Task: estimate the r2SCAN result for vacant O site in amorphous InGaZnO₄ (mean across samples) (remark: a learned potential made the glass; not checked against measurements).
Answer: long-range migration barrier from the lowest-energy site, charge state +2 1.35 eV